Simulation summary

We ran HISS+SOC on the (110) surface plane of cubic Li2NaSb in Fm-3m, no. 225 (film 7.2 angstroms in thickness) and found that its calculated VBM–CBM gap is 1.02 eV.

When orthorhombic W3VSe8 in Pmm2, no. 25 is calculated with LDA+SOC, the mean density of states in a window of roughly ±0.4 eV centred on EF is 0.334 states/eV per atom.

We ran r²SCAN on a Ga-for-Cd substitution (site 3 of 3) in tetragonal InCd6CuO8 in P-42m, no. 111 (1 out of 12) and found that its a is 5.015 angstrom, its lattice parameter c is 9.719 angstrom, its average nearest-neighbor distance at the 4-coordinate dopant site is 1.868 angstrom and its relative change in volume per atom is -1.726 %.

We ran HSE06 on Ga substituting for Ge (site 3 of 3) in K2Cu3Ge5O14 in P-1 (1 in 5) (remark: doubtful) and found that its calculated width of the largest electronic gap close to EF is 1.653 eV.

We ran HSE06 on monoclinic Al8P5Bi3 in Pm, no. 6 and found that its crystal density is 4.294 g/cm^3, its mean nearest-neighbour (NN) spacing is 2.438 angstrom, its a is 8.213 angstrom, its unit cell dimension b is 4.087 angstrom, its lattice parameter c is 12.21 angstrom and its angle between the a and c axes of the conventional cell is 109.6 °.

We ran PBEsol on the neutral Sn vacancy (site 1 of 6) in monoclinic Sn6Ge9Si in Cm, no. 8 (32 atoms per supercell, pure elements as reference) (remark: doubtful: it relaxed to a cell whose proportions differ from the given one's by over 8%) and found that its formation energy is 0.94 eV.

We ran PBEsol on orthorhombic Sr3SiCl2 in Immm, no. 71 (remark: without LO-TO splitting) and found that its ω_max(Γ) is 247 cm⁻¹.

When a P-for-S substitution in triclinic MoK2O3S in P-1, no. 2 (1 out of 4) is calculated with HSE06, the calculated width of the largest electronic gap close to EF is 1.595 eV, the calculated E_LUMO − E_HOMO is 1.556 eV, the total spin magnetic moment of the cell is 1 Bohr magnetons and the maximum site-projected spin moment is 0.441 Bohr magnetons.

We ran PBEsol+U on the (001) surface of ZnAs2 in P43212 (14.5 Å film) (remark: doubtful: it includes the strain energy of another functional's geometry) and found that its γ_surf is 0.42 J/m^2.

When a neutral Hg antisite on the Zn site (next to 2 S and 2 Se) in monoclinic Zn2Hg2S3Se in Pm, no. 6 (32 atoms per supercell, pure elements as reference) is calculated with r²SCAN, the formation energy is 1.41 eV.

When Mo2Rh4CoNi in Ima2 is calculated with PBEsol, the net magnetic moment μ is 0.07 μ_B/atom.

When monoclinic SnHf2S2Se4 in Cm, no. 8 is calculated with HSE06+D3(BJ), the calculated VBM–CBM gap is 1.06 eV.

When the (110) surface plane of tetragonal Al2MnCr in P4mm, no. 99 (film 10.2 angstroms in thickness) is calculated with r²SCAN, the mean nearest-neighbour (NN) spacing is 2.397 angstrom, the film thickness measured between the outermost atomic centers is 8.699 angstrom and the minimum nearest-neighbour distance is 2.215 angstrom.

When orthorhombic Zn2HgS3 in Cmc21, no. 36 is calculated with r²SCAN, the calculated min. direct gap is 1.240 eV.

We ran r²SCAN on the (001) surface plane of orthorhombic Ru6V5Mg in Immm, no. 71 (film 6.3 angstroms in thickness) and found that its γ_surf is 2.93 J/m^2.

We ran HSE06 on a neutral Sb interstitial in hexagonal Ti6CSb2 in P-62m, no. 189 (27-atom supercell) and found that its mean density of states in a window of roughly ±0.4 eV centred on EF is 0.462 states/eV per atom.